DFT results

PET-OMat-S (machine-learned potential) gives monoclinic Ag2GaAl2 intermetallic (P2/m) a formation energy of 0.1 eV per atom.